Calculated properties

crystal	system	functional	remark	σ_ion (total, electron impact, 50 eV) [Å²]	σ_ion (total, electron impact, 70 eV) [Å²]	σ_ion (total, electron impact, 100 eV) [Å²]	σ_ion (total, electron impact, 200 eV) [Å²]	σ_ion (total, electron impact, 500 eV) [Å²]	σ_ion (total, electron impact, 1000 eV) [Å²]
gaseous Ti(NMe2)3(SMe)	name: tris(dimethylamido)(methanethiolato)titanium	binary-encounter-Bethe (BEB) theory on Hartree-Fock orbitals with an ωB97M-V threshold	not checked against measurements	31.2	33.1	32.2	25.6	15.0	9.09
gaseous Mg(allyl)2	name: bis(allyl)magnesium	binary-encounter-Bethe (BEB) theory on G0W0 levels//ωB97X-D3(BJ)	not checked against measurements	19.1	19.6	18.7	14.3	8.20	4.92
gaseous Ru(MeCp)2	name: bis(methylcyclopentadienyl)ruthenium	binary-encounter-Bethe (BEB) theory on G0W0 levels//ωB97X-D3(BJ)	not checked against measurements	36.9	38.4	37.0	29.1	17.0	10.2
gaseous Ta(NtBu)(NEtMe)2	name: (tert-butylimido)bis(ethylmethylamido)tantalum	binary-encounter-Bethe (BEB) theory on G0W0 levels//ωB97X-D3(BJ)	not checked against measurements	42.1	44.1	42.5	33.3	19.4	11.7
gaseous WI	name: tungsten monoiodide	binary-encounter-Bethe (BEB) theory on G0W0 levels//ωB97X-D3(BJ)	not checked against measurements	13.2	12.9	11.8	8.64	4.81	2.85
gaseous Hf(allyl)(NMe2)3	name: (allyl)tris(dimethylamido)hafnium	binary-encounter-Bethe (BEB) theory on G0W0 levels//ωB97X-D3(BJ)	not checked against measurements	38.8	40.6	39.1	30.7	17.9	10.8
gaseous Ni(acac)	name: (acetylacetonato)nickel	binary-encounter-Bethe (BEB) theory on G0W0 levels//ωB97X-D3(BJ)	not checked against measurements	18.5	20.2	20.4	17.4	11.0	6.95
gaseous Zr(NMe2)(OH)2	name: (dimethylamido)dihydroxozirconium	binary-encounter-Bethe (BEB) theory on G0W0 levels//ωB97X-D3(BJ)	not checked against measurements	17.6	18.6	18.2	14.6	8.66	5.27
gaseous Fe(C6H6)	name: (benzene)iron	binary-encounter-Bethe (BEB) theory on G0W0 levels//ωB97X-D3(BJ)	not checked against measurements; spin-contaminated	19.2	20.3	20.1	16.5	10.2	6.28
gaseous La(SH)	name: (sulfanyl)lanthanum	binary-encounter-Bethe (BEB) theory on G0W0 levels//ωB97X-D3(BJ)	not checked against measurements; spin-contaminated	13.3	12.7	11.4	8.10	4.40	2.58
gaseous Cu(nacnac)(PF3)	name: (N,N'-dimethyl-2,4-pentanediiminato)(trifluorophosphine)copper	binary-encounter-Bethe (BEB) theory on G0W0 levels//ωB97X-D3(BJ)	not checked against measurements	29.5	32.3	32.6	27.7	17.4	10.9
gaseous ZnCp2	name: bis(cyclopentadienyl)zinc	binary-encounter-Bethe (BEB) theory on G0W0 levels//ωB97X-D3(BJ)	not checked against measurements	25.2	26.7	26.1	21.2	12.9	7.95
gaseous MnI(CO)	name: carbonyliodomanganese	binary-encounter-Bethe (BEB) theory on G0W0 levels//ωB97X-D3(BJ)	not checked against measurements	11.9	12.3	11.9	9.61	5.82	3.59
gaseous HfCl2(OiPr)	name: dichloro(isopropoxo)hafnium	binary-encounter-Bethe (BEB) theory on G0W0 levels//ωB97X-D3(BJ)	not checked against measurements	20.6	21.7	20.9	16.5	9.60	5.80
gaseous SiMe(OMe)2	name: dimethoxo(methyl)silicon	binary-encounter-Bethe (BEB) theory on G0W0 levels//ωB97X-D3(BJ)	not checked against measurements	14.9	15.9	15.6	12.5	7.41	4.51
gaseous MgCp(NHtBu)	name: (tert-butylamido)(cyclopentadienyl)magnesium	binary-encounter-Bethe (BEB) theory on Hartree-Fock orbitals with an ωB97M-V threshold	not checked against measurements	25.3	26.6	25.7	20.2	11.7	7.09